Calculated properties

Formula	Space group	Functional	Cell volume per atom [Å3/atom]
CsHo3Te5	Pnma, No. 62	r2SCAN+rVV10	36.9
BiBrTe	P3m1, No. 156	r²SCAN	36.9